Simulation summary

We ran r2SCAN+rVV10 on monoclinic GaPaBr6 in C2/m and found that its d_NN(Pa–Br) is 2.70 Å and its d_NN(Ga–Br) is 3.02 Å. We ran r2SCAN+rVV10 on monoclinic Tl3Sr2CeSe6 in C2/m and found that its d_NN(Ce–Se) is 2.85 Å, its d_NN(Sr–Se) is 3.08 Å and its d_NN(Tl–Se) is 3.17 Å. When tetragonal BaMg4In8 in I4/mmm is calculated with r2SCAN, the d_NN(Mg–In) is 3.03 Å, the In–In nearest-neighbor distance is 3.12 Å and the d_NN(Ba–In) is 3.61 Å. We ran r2SCAN on rhombohedral Li3CaCrN3 in R-3 and found that its d_NN(Cr–N) is 1.76 Å, its d_NN(Li–N) is 1.99 Å and its d_NN(Ca–N) is 2.50 Å. We ran r2SCAN on tetragonal CaY4 in I4/m and found that its Y–Y nearest-neighbor distance is 3.48 Å and its d_NN(Ca–Y) is 3.58 Å. When triclinic Ag7V18O48 in P1 is calculated with r2SCAN+U, the d_NN(V–O) is 1.60 Å and the d_NN(Ag–O) is 2.22 Å. When ScMgAuIn in F-43m is calculated with r2SCAN, the d_NN(Mg–Au) is 2.96 Å, the d_NN(Mg–In) is 2.96 Å and the d_NN(Sc–Au) is 2.96 Å. When monoclinic TiNbTe4 in C2/m is calculated with r2SCAN+rVV10, the d_NN(Ti–Te) is 2.77 Å and the d_NN(Nb–Te) is 2.80 Å.